Calculated properties

[HSE06 on r2SCAN geometries] amorphous In-Ga oxide (In:Ga = 3:1), In atom (bonded to 7 O; to 6 O without the defect; 2.66 Å from the defect) at interstitial H (charge +1; as a hydroxyl; nearest metals In at 2.6 Å, In at 2.7 Å, In at 2.8 Å, Ga at 2.9 Å and In at 3.5 Å) (remark: such values missed their lab check, which had only other elements; a learned potential made the glass): ¹¹⁵In NQCC (C_Q) = 251 MHz